First-principles data

| crystal | symmetry | functional | remark | mixing energy relative to Lu₃NiGa₂Ge₃ and Lu₃NiGa₂In₃ in the P6̄2m structure [meV/atom] |
|---|---|---|---|---|
| Lu₃NiGa₂InGe₂ | Amm2, No. 38 | hybrid DFT (HSE06) | doubtful: it includes the strain energy of another functional's geometry | 8.787 |